First-principles data

Hf2AuCu (P4/mmm) | DFT-PBEsol | heat of formation: -0.28 eV per atom
BeZn3Te4 (R3m), applied [1-100]–[0001] shear of +6.75% | DFT-HSE06 | computed minimum direct band gap: 2.418 eV
Li3Ru (P63/mmc) | DFT-PBEsol | heat of formation: 0.47 eV per atom
BaSrScAsO6 (F-43m) | QSGW | computed minimum direct band gap: 6.781 eV
Hg2MgZn3S6 (Cm) | B3LYP | computed band gap: 2.16 eV
In5AlN3P3 (P3m1) | LAK (remark: doubtful: it includes the strain energy of another functional's geometry) | heat of formation: -0.27 eV per atom
TiSTe (P-3m1) | r²SCAN+rVV10 | volume per atom: 22.9 Å^3/atom
BaNa2HfSe3S (Cm) | DFT-PBEsol | bulk modulus: 28 GPa
Zr5Nb3Pd2 (Amm2) | PET-MAD-S 1.6 (machine-learned potential) | volume per atom: 19.8 Å^3/atom
AlBiSe (P21/m), uniaxial [010] strain of +1.2% | HSE06+D3(BJ) | computed minimum direct band gap: 1.182 eV | energy difference ΔE with respect to the unstrained lattice: 0.832 meV atom⁻¹ | uniaxial stress (tension positive): 0.789 GPa
Ag3In2GaTe6 (C2) | r²SCAN+D3(BJ)-ATM | volume per atom: 32.4 Å^3/atom
Cs2NaCdF6 (Fm-3m), (001)-plane biaxial strain: +3.6%, cell clamped out of plane | DFT-r2SCAN | mean nearest-neighbor separation: 2.388 Å | smallest first-neighbour distance of cesium: 3.213 Å | first-shell Cs bond distance (max.): 3.267 Å
Na2LiRhCl6 (R3), +0.8% uniaxial strain along [0001] | DFT-PBEsol (remark: without LO-TO splitting) | highest phonon wavenumber at q = 0 (without LO–TO splitting): 331 1/cm
BaPdZn2Si (I4mm) | DFT-r2SCAN (remark: without LO-TO splitting) | highest phonon wavenumber at q = 0 (without LO–TO splitting): 268 1/cm
PtS (P42/mmc), -2.4% biaxial strain in the (110) plane, other dimensions held | DFT-PBEsol | lowest Γ-point phonon frequency excluding acoustic modes (imaginary reported as negative): 107.1 1/cm
BiScSeTe2 (R-3m) | DD-RSH-CAM+SOC | computed minimum direct band gap: 0.153 eV